Calculated properties

Calculations on the (100) surface of Zn3SSe2 in Cmc21 (17.6 Å film) with DFT (PBEsol) yield a mean nearest-neighbour distance of 2.351 Å, a film thickness t from the outermost nuclear positions of 15.96 Å and a shortest interatomic distance of 2.294 Å.